{"formula": "TlBi2O6", "sg": "P42/mnm", "xc": "r²SCAN", "density [g/cm³]": 9.11, "energy above competing phases [meV/atom]": 37, "cohesive energy [eV/atom]": 3.55, "states at Fermi level [per eV per atom]": 0.15}